DFT results

SnGeF8 in #12 by r2SCAN+rVV10 -> V/N 12 Å3/atom